Q: What does HSE06 ΔSCF on r2SCAN geometries give for a Ga atom (neighbours O at 1.83, 1.83, 1.84 and 1.89 Å; nearest metal Zn at 2.94 Å; 2.18 Å from the defect) at an O vacancy (charge +2; the missing O was bonded to 3 In and 1 Ga; nearest metals Ga at 2.2 Å, In at 2.2 Å, In at 2.3 Å, In at 2.6 Å and Ga at 3.4 Å) in amorphous InGaZnO4 (remark: not checked against measurements; a learned potential made the glass; without the cell's charged background, about 0.2 eV higher per unit of positive charge)?
A: The core-level Ga 2p binding-energy shift (relative to its element's mean in the defect-free film) is 0.91 eV.

Q: What does r2SCAN ΔSCF give for a nitrogen–carbon defect pair (N(O)–C(O)) in beta-gallium sesquioxide (charge +1, on the O site with 3 Ga at 1.84 to 1.94 Å, atom: Ga with 3 O at 1.82 to 1.88 Å and 1 C at 1.96 Å, 2.0 Å from the defect) (remark: such values missed their lab check, which had only other elements)?
A: The core-level Ga 2p binding-energy shift (relative to the same site in the perfect crystal) is -0.13 eV, the core-level Ga 2p binding-energy shift (relative to the mean over Ga's sites in the perfect crystal) is -0.09 eV, the initial-state part of the Ga 2p shift (relative to the same site in the perfect crystal) is 0.21 eV and the final-state (screening) part of the Ga 2p shift (relative to the same site in the perfect crystal) is -0.34 eV.